Computed values

Formula  Space group  Functional  Calculated bandgap [eV]
Mo2SeTe3  Pmn21, orthorhombic  vdW-DF-cx  0.68